Computed values

crystal	space group	theory	result
TiRhPtCu	Pmmm	PET-OMat-S (machine-learned potential)	shear modulus (Hill average) 93.64 GPa; Young's modulus (Hill average) 243.3 GPa; Poisson's ratio (Hill average) 0.299; longitudinal speed of sound in a polycrystal 5.210 km/s; transverse speed of sound in a polycrystal 2.789 km/s; elastic Debye temperature 383.7 K
CaInBr3	Pnma	r²SCAN+rVV10	hole mass (harmonic mean over directions) 1.143 m_e